Calculated properties

GGA-PBE gives In2Ga2SeTe3 (Fmm2, #42) (biaxially strained by -1.5% in the (100) plane) a volume of 29.4 Å³ per atom.